DFT results

formula & system & method & r(Ce–F) [angstrom] \\
\hline
aqueous [CeF6]²⁻ & octahedral, singlet & B3LYP-D4/C-PCM with no outer waters & 2.181 \\